Calculated properties

crystal, symmetry, functional, atomic volume [A^3/atom]
α-Mg3Bi2, P-3m1, r2SCAN meta-GGA, 27.9